Simulation summary

| crystal | case | functional | highest occupied state of the slab's upper half relative to the vacuum level [eV] | lowest empty level of the top half of the slab, measured from vacuum [eV] |
|---|---|---|---|---|
| fluorinated anatase TiO2(101), with 5.2 terminal F and 5.2 bridging F per nm² | 1.16 nm² surface cell | HSE06//r²SCAN+rVV10 | -10.49 | -6.50 |
| initially bare α-Al2O3(1-102), after adsorbing 4.1 HBr per nm² | 1.22 nm² cell | HSE06//r²SCAN+rVV10 | -8.49 | -2.58 |